DFT results

## Ba2HgSb2 (Cmc21), neutral Sb vacancy (6-fold site), 30-atom cell
DFT (r2SCAN) results
largest shift of a host atom: 0.543 Å

## Au1 F12 Sb2 (P1̄), neutral Hᵢ defect, 30-atom supercell
rVV10 results
largest shift of a host atom: 0.558 Å

## Cu3 Fr1 S2 (P3̄m1), neutral Cuᵢ defect, 36-atom supercell
DFT (r2SCAN) results
largest shift of a host atom: 0.392 Å

## Al1 As3 In4 N2 (P1), neutral Nᵢ defect, 30-atom supercell
DFT (r2SCAN) results
largest shift of a host atom: 0.611 Å

## Te1 Y8 (P6̄2m), neutral Xeᵢ defect, 27-atom supercell
DFT (r2SCAN) results
largest shift of a host atom: 0.491 Å

## SrCuP (P-6m2), neutral He interstitial, 24-atom cell
DFT (r2SCAN) results
largest shift of a host atom: 0.125 Å

## As4 Co6 Hf1 (P6̄m2), neutral Oᵢ defect, 33-atom supercell
DFT-PBEsol results
largest shift of a host atom: 0.659 Å

## Ga2Al4N3P3 (Cm), neutral Al vacancy (site 2 of 4), 48-atom cell
DFT (r2SCAN) results
largest shift of a host atom: 0.720 Å

## Al1 Ga4 Mn1 (I4/mcm), neutral Hᵢ defect, 24-atom supercell
DFT-PBEsol results
largest shift of a host atom: 0.250 Å

## Ga1 Ge1 Mg2 (P2₁/m), neutral Gaᵢ defect, 32-atom supercell
DFT (r2SCAN) results
largest shift of a host atom: 0.536 Å

## Mg1 Pd12 Zr3 (P4/mmm), neutral Cᵢ defect, 32-atom supercell
DFT (r2SCAN) results
largest shift of a host atom: 0.185 Å

## Tl3SeI (P63/mmc), neutral Cu interstitial, 30-atom cell
DFT (r2SCAN) results
largest shift of a host atom: 0.460 Å

## Cu1 Ir1 La2 Mg4 (Amm2), neutral Irᵢ defect, 24-atom supercell
DFT (r2SCAN) results
largest shift of a host atom: 3.616 Å

## Ca1 Ga1 Sc1 (P4/nmm), neutral Nᵢ defect, 24-atom supercell
DFT (r2SCAN) results
largest shift of a host atom: 0.628 Å

## TiNb2WAl12 (Cmm2), neutral H interstitial, 48-atom cell
DFT (r2SCAN) results
largest shift of a host atom: 0.060 Å

## Ni1 Pd3 (P4/mmm), neutral Nᵢ defect, 32-atom supercell
DFT (r2SCAN) results
largest shift of a host atom: 0.299 Å

## zinc-blende TiC (F-43m), neutral Cu interstitial, 54-atom cell
DFT (r2SCAN) results
largest shift of a host atom: 0.129 Å

## In1 N2 Y3 (P6₃/mmc), neutral Yᵢ defect, 36-atom supercell
DFT (r2SCAN) results
largest shift of a host atom: 0.811 Å

## Al2 Ca1 La1 Si2 (P3̄m1), neutral Caᵢ defect, 24-atom supercell
DFT (r2SCAN) results
largest shift of a host atom: 0.701 Å

## Ni6InSn (P-6m2), neutral B interstitial, 24-atom cell
DFT (r2SCAN) results
largest shift of a host atom: 0.128 Å

## Cd1 S7 Se1 Zn7 (P3m1), neutral Oᵢ defect, 48-atom supercell
hybrid DFT (HSE06) results
largest shift of a host atom: 0.526 Å

## Ag2Cu3Al2 (R3m), neutral Ag-on-Al antisite (next to 6 Al and 6 Cu), 28-atom cell
DFT (r2SCAN) results
largest shift of a host atom: 0.090 Å

## Al2 Pd5 U1 (Fmmm), neutral Nᵢ defect, 32-atom supercell
DFT-PBEsol results
largest shift of a host atom: 0.220 Å

## Cl6 Li1 Rb1 Te1 (P312), neutral Rbᵢ defect, 27-atom supercell
DFT (r2SCAN) results
largest shift of a host atom: 0.400 Å

## Al4 Ba1 Se7 (Pc), neutral Seᵢ defect, 24-atom supercell
hybrid DFT (HSE06) results
largest shift of a host atom: 0.716 Å

## C1 O8 Rb3 V1 (Cm), neutral Vac_O defect (site 5 of 6), 26-atom supercell
hybrid DFT (HSE06) results
largest shift of a host atom: 0.829 Å

## Bi1 In9 Sn2 (P4/mmm), neutral In_Sn defect, 24-atom supercell
DFT (r2SCAN) results
remark: doubtful: the cells may differ in a second way, such as a distortion that only some of them made, so their differences needn't come from the stated change
largest shift of a host atom: 0.425 Å

## Br1 Cl1 Rb1 Tl1 (P4/mmm), neutral Brᵢ defect, 32-atom supercell
DFT (r2SCAN) results
largest shift of a host atom: 1.161 Å

## As2 In3 P1 (P6₃mc), neutral Fᵢ defect, 36-atom supercell
DFT (r2SCAN) results
largest shift of a host atom: 0.232 Å

## Fe1 Ir7 (Fm3̄m), neutral Hᵢ defect, 32-atom supercell
DFT-PBEsol results
largest shift of a host atom: 0.079 Å

## Ca1 Fe4 La3 O12 (Pm), neutral V_O defect (site 2 of 8), 40-atom supercell
DFT (r2SCAN) results
largest shift of a host atom: 0.130 Å

## Ag1 As1 Ge1 O5 (C2/c), neutral Hᵢ defect, 32-atom supercell
DFT (r2SCAN) results
largest shift of a host atom: 0.141 Å